First-principles data

Formula & Space group & System & Method & Result \\
\hline
MgSbSe$_2$I & #12 & uniaxially strained by +0.8% along [100] & r2SCAN & maximum first-shell I–neighbour separation r$_{max}$ 2.846 angstrom; average transverse strain -0.142 % \\
Hg$_2$AsI$_2$ & #2 & under 8 GPa & r2SCAN+D3(BJ) & maximum first-shell I–neighbour separation r$_{max}$ 2.739 angstrom; ΔV/V -20.67 % \\
CoTeI & #59 & uniaxially strained by +2.4% along [100] & r2SCAN+rVV10 & maximum first-shell I–neighbour separation r$_{max}$ 2.608 angstrom; average transverse strain -0.752 % \\
LaIBr$_2$ & #36 & - & r2SCAN+D3(BJ) & maximum first-shell I–neighbour separation r$_{max}$ 3.380 angstrom \\
AgZn$_2$I$_5$ & #1 & - & r2SCAN & maximum first-shell I–neighbour separation r$_{max}$ 2.829 angstrom \\